First-principles data

PBEsol ΔSCF on r²SCAN+rVV10 geometries run on bare Ru(0001), surface Ru atom (bonded to 9 Ru, and to Cl of the adsorbate; level with the adsorbate-free surface's top heavy atom; one of 6 alike) beside reacted GaCl3 (split into ClGa (on Ru) and 2 × Cl (on Ru)), coverage 0.99 per nm² (remark: its lab check passed, but had no case like this; other products may be lower) finished: Ru 3d5/2 core-level binding energy relative to EF (calibrated against one experimental peak) = 279.78 eV, ΔBE(Ru 3d5/2) vs. the substrate peak = -0.22 eV